crystal; symmetry; functional; hole effective mass (harmonic mean over directions) [m0]
AgBi2O3F; P2_1/m; DFT-LDA; 1.202